DFT results

## excess Pd atom in non-crystalline HfO₂, net charge 0, mean of per-cell minimum-energy sites
r2SCAN meta-GGA results
remark: a learned potential made the glass
Bader charge of Pd: 0.04 e
net spin moment: 0.0 μB

## interstitial Pd solute atom in hydrogen-containing amorphous silicon nitride (SiN:H, 20% H), net charge -1, mean of per-cell minimum-energy sites
r2SCAN meta-GGA results
remark: the glass is a bond-switching model; the guest binds to a flaw of the glass in some cells
Bader charge of Pd: -0.33 e
net spin moment: 1 μB

## orthorhombic titanium silicide (TiSi₂) (Cmcm), vacancy-assisted Pd migration, Si-site substitution plus Si vacancy, a < c < b cell convention
r2SCAN meta-GGA results
Bader charge of Pd (at the transition state): -0.63 e
magnetic moment of Pd (at the transition state): 0 μB
relaxation volume (at the transition state): -2.0 Å³
shortest Pd-Ti distance (at the transition state): 2.60 Å
shortest Pd-Si distance (at the transition state): 2.61 Å